reaction Ru(CH3)Cp(CO)2(g) + chd(g) → Ru(s) + C6H6(g) + CpH(g) + 2 CO(g) + CH4(g), chd: 1,3-cyclohexadiene / ωB97M(2) with measured sublimation enthalpies (remark: the same calculation in ωB97M-V missed its lab check) / ΔH_r at 298 K: 0.51 eV
reaction MoO2Br2(g) + 5 SiH2I2(g) → MoSi2(s) + SiBr2(g) + 2 SiO(g) + 5 H2(g) + 10 I(g) / ωB97M-V with measured sublimation enthalpies and rev-vdW-DF2's formation energy of the solid (remark: this method missed its lab check) / ΔH_r at 298 K: 16.42 eV